Computed values

Q: What does HSE give for Sn on Hf's site next to interstitial Cu in monoclinic HfO2 (P21/c) (charge +2, spin 1/2, about C1 symmetry, nucleus: O with 1 Cu at 1.93 Å, 2 Hf at 2.14 to 2.22 Å and 1 Sn at 2.15 Å, 1.93 Å from the atom with the most spin)?
A: The smallest-magnitude principal value of the ¹⁷O hyperfine tensor is -24.6 MHz, the oxygen-17 hyperfine interaction tensor eigenvalue with the middle absolute value is -25.0 MHz, the ¹⁷O A-tensor eigenvalue of largest magnitude is -71.5 MHz and the A_iso^core(¹⁷O) is 12.2 MHz.

Q: What does HSE give for Mn on Zr's site in monoclinic ZrO2 (P21/c) (charge 0, spin 3/2, about C1 symmetry, nucleus: O with 1 Mn at 1.85 Å and 2 Zr at 2.10 Å, 1.85 Å from the atom with the most spin)?
A: The smallest-magnitude principal value of the ¹⁷O hyperfine tensor is -3.80 MHz, the oxygen-17 hyperfine interaction tensor eigenvalue with the middle absolute value is -7.12 MHz, the ¹⁷O A-tensor eigenvalue of largest magnitude is 13.4 MHz and the A_iso^core(¹⁷O) is -2.81 MHz.

Task: estimate the HSE result for C on O's site next to Li on Ga's site in β-Ga2O3 (C2/m) (charge +1, spin 1/2, on the Ga site with 6 O at a mean 2.00 Å and the O site with 4 Ga at a mean 2.01 Å, about Cs symmetry, nucleus: O with 3 Ga at 1.83 to 1.88 Å, 2.62 Å from the atom with the most spin) (remark: this charge is never the stable one).
Answer: smallest-magnitude principal value of the ¹⁷O hyperfine tensor -23.5 MHz, oxygen-17 hyperfine interaction tensor eigenvalue with the middle absolute value -23.6 MHz, ¹⁷O A-tensor eigenvalue of largest magnitude -42.0 MHz and A_iso^core(¹⁷O) 4.53 MHz

Task: estimate the HSE result for the Ti-F pair (Ti_Mg–F_O) in rocksalt magnesia (charge +1, spin 1, about C4v symmetry, nucleus: O with 5 Mg at 2.05 to 2.11 Å and 1 Ti at 2.16 Å, 2.16 Å from the atom with the most spin).
Answer: smallest-magnitude principal value of the ¹⁷O hyperfine tensor -0.71 MHz, oxygen-17 hyperfine interaction tensor eigenvalue with the middle absolute value -0.71 MHz, ¹⁷O A-tensor eigenvalue of largest magnitude 5.03 MHz and A_iso^core(¹⁷O) 1.79 MHz

Task: estimate the HSE result for substitutional Hg on the Al site in α-aluminum oxide (charge +2, spin 1/2, about C1 symmetry, nucleus: O with 3 Al at 1.93 to 2.11 Å and 1 Hg at 2.05 Å, 2.68 Å from the atom with the most spin).
Answer: smallest-magnitude principal value of the ¹⁷O hyperfine tensor 2.38 MHz, oxygen-17 hyperfine interaction tensor eigenvalue with the middle absolute value 2.50 MHz, ¹⁷O A-tensor eigenvalue of largest magnitude -30.7 MHz and A_iso^core(¹⁷O) 8.91 MHz

Q: What does HSE give for the S-C pair (S_O–C_O) in α-quartz silicon dioxide (P3221) (charge +1, spin 1/2, about C1 symmetry, nucleus: O with 2 Si at 1.58 to 1.63 Å, 3.98 Å from the atom with the most spin)?
A: The smallest-magnitude principal value of the ¹⁷O hyperfine tensor is -2.79 MHz, the oxygen-17 hyperfine interaction tensor eigenvalue with the middle absolute value is -2.87 MHz, the ¹⁷O A-tensor eigenvalue of largest magnitude is -9.21 MHz and the A_iso^core(¹⁷O) is 1.54 MHz.

Task: estimate the HSE result for F on O's site next to F on O's site in HfZrO4 (Pc) (polar orthorhombic phase, Hf and Zr in alternate (001) planes, charge +1, spin 1/2, on the O site with 1 Hf and 2 Zr at a mean 2.11 Å and the O site with 2 Hf and 1 Zr at a mean 2.11 Å, about C1 symmetry, nucleus: O with 2 Zr at 2.13 to 2.14 Å and 2 Hf at 2.13 to 2.28 Å, 2.13 Å from the atom with the most spin) (remark: this charge is never the stable one).
Answer: smallest-magnitude principal value of the ¹⁷O hyperfine tensor 3.73 MHz, oxygen-17 hyperfine interaction tensor eigenvalue with the middle absolute value 5.08 MHz, ¹⁷O A-tensor eigenvalue of largest magnitude -14.1 MHz and A_iso^core(¹⁷O) 3.30 MHz